Simulation summary

Crystal, System, Functional, Remark, Result
an adlayer of atomic F on Si-terminated tetragonal WSi2(112), 1.24 nm² cell, rev-vdW-DF2, "the surface itself rearranges; may be far too high, as forms that rebuild the surface were set aside", work function Φ at 19.3 nm⁻² 6.34 eV; average QTAIM (Bader) charge per adsorbate at 19.3 nm⁻² -0.84 e; work function Φ at 23.3 nm⁻² 7.44 eV; average QTAIM (Bader) charge per adsorbate at 23.3 nm⁻² -0.84 e
Ni_4 cluster on 1L-WSe2, unreacted with the surface, PBEsol, the same calculation in r2SCAN+rVV10 missed its lab check; rests on an intact structure that is metastable against reacting with the surface; the flat form isn't level, energy of the heaped or upright form less the flat-lying form -1.19 eV